hybrid DFT (HSE06) run on P substituting for the Si atom at a dangling-bond site (three C back bonds) near the interface between SiO2 and the polar faces of 4H-SiC, 0.8 Å into the 4H-SiC from interface 1, the Si face, (0001), of 4H-SiC against SiO2 (remark: one site in one model; this method missed its lab check) finished: defect level (+1/0) above EV of 4H-SiC = 0.85 eV